{"compound": "Ba2CaPt7B2", "space_group": "C2/m", "method": "rev-vdW-DF2", "D(E) averaged from about 0.4 eV below to about 0.4 eV above EF [states/eV per atom]": 0.242}
{"compound": "Sc5Te2", "space_group": "Cmcm", "system": "neutral vacancy on the Sc sublattice (V_{Sc}) (site 2 of 5), Sc-rich case, periodic cell with 28 atoms", "method": "PET-OMat-S (machine-learned potential)", "E_f [eV]": 0.58}